We ran r²SCAN on orthorhombic Tl2Mg13Cd4Te18 (Pmm2, No. 25) and found that its magnetic moment is 0.00 Bohr magnetons per atom.
We ran r2SCAN+rVV10 on orthorhombic SrTa2Se4 (Pbcm, No. 57) and found that its magnetic moment is 0.00 Bohr magnetons per atom.
We ran HSE on Sr3SnTe4 (Cmmm) and found that its magnetic moment is 0.00 Bohr magnetons per atom.
When cubic BaGeAs2O6 (Pa-3, No. 205) is calculated with r²SCAN, the magnetic moment is 0.00 Bohr magnetons per atom.
When rhombohedral Pd2Pt3 (R-3m, No. 166) is calculated with r²SCAN (remark: the magnetic order is undecided), the magnetic moment is 0.27 Bohr magnetons per atom.
We ran r²SCAN on BaIr2Ga4Ge (I4/mcm) and found that its magnetic moment is 0.00 Bohr magnetons per atom.
We ran r2SCAN+D4 on tetragonal La7O8Te2 (I4/mmm, No. 139) and found that its magnetic moment is 0.00 Bohr magnetons per atom.
When tetragonal Cu5O (I4/mmm, No. 139) is calculated with r²SCAN, the magnetic moment is 0.00 Bohr magnetons per atom.
We ran r²SCAN on orthorhombic Y3Cu4Al2 (Amm2, No. 38) and found that its magnetic moment is 0.00 Bohr magnetons per atom.
We ran r2SCAN+rVV10 on monoclinic CaBiO2Cl (P21/m, No. 11) and found that its magnetic moment is 0.00 Bohr magnetons per atom.
When monoclinic SrMg6Zn3 (P21/m, No. 11) is calculated with r²SCAN, the magnetic moment is 0.00 Bohr magnetons per atom.
When hexagonal Ni7CuSi4 (P-62m, No. 189) is calculated with r²SCAN, the magnetic moment is 0.00 Bohr magnetons per atom.
We ran r²SCAN on monoclinic Sr3LaSc8O16 (Pm, No. 6) and found that its magnetic moment is 0.00 Bohr magnetons per atom.
We ran r²SCAN on ThTiSi (I4/mmm) and found that its magnetic moment is 0.00 Bohr magnetons per atom.
When rhombohedral ordered Sc0.2Al0.8N (R3m, No. 160) is calculated with r²SCAN, the magnetic moment is 0.00 Bohr magnetons per atom.
When tetragonal TiFeCo2 (P4/mmm, No. 123) is calculated with r²SCAN, the magnetic moment is 1.39 Bohr magnetons per atom.
When TiO (P-62m) is calculated with r2SCAN+U, the magnetic moment is 0.00 Bohr magnetons per atom.
We ran r²SCAN on cubic KPt4Ge12 (Im-3, No. 204) and found that its magnetic moment is 0.00 Bohr magnetons per atom.
When pyrochlore Ca2Sb2O7 is calculated with HSEsol, the magnetic moment is 0.00 Bohr magnetons per atom.
When triclinic CsBa31Ti7PN32 (P1, No. 1) is calculated with r2SCANh, the magnetic moment is 0.00 Bohr magnetons per atom.
We ran r²SCAN on Zr12Al3N4 (Pmm2) and found that its magnetic moment is 0.00 Bohr magnetons per atom.
We ran r2SCAN+U on monoclinic AlMoO3 (P21/m, No. 11) and found that its magnetic moment is 0.00 Bohr magnetons per atom.
When PaNi5 (P6/mmm) is calculated with r²SCAN (remark: the magnetic order is undecided), the magnetic moment is 0.12 Bohr magnetons per atom.
We ran r2SCAN+rVV10 on NiSnF8 (C2/m) and found that its magnetic moment is 0.00 Bohr magnetons per atom.
When cubic Cs2SiF6 (Fm-3m, No. 225) is calculated with r2SCAN+rVV10, the magnetic moment is 0.00 Bohr magnetons per atom.
When monoclinic GeSiTe2Se2 (C2, No. 5) is calculated with r2SCAN+rVV10, the magnetic moment is 0.00 Bohr magnetons per atom.
When tetragonal Ta4Co8Ga3Al (I4/mmm, No. 139) is calculated with r²SCAN, the magnetic moment is 0.50 Bohr magnetons per atom.
When orthorhombic Sn12Ge11TeO48 (Cmmm, No. 65) is calculated with B3LYP, the magnetic moment is 0.00 Bohr magnetons per atom.
We ran r²SCAN on Y2Co3Ni (R-3m) and found that its magnetic moment is 0.52 Bohr magnetons per atom.
We ran r2SCANh on hexagonal B2O3 (P-62c, No. 190) and found that its magnetic moment is 0.00 Bohr magnetons per atom.
When Ac2Al9 (Cmcm) is calculated with r²SCAN, the magnetic moment is 0.00 Bohr magnetons per atom.
We ran r²SCAN on monoclinic Lu2Ru2Sn (C2/c, No. 15) and found that its magnetic moment is 0.00 Bohr magnetons per atom.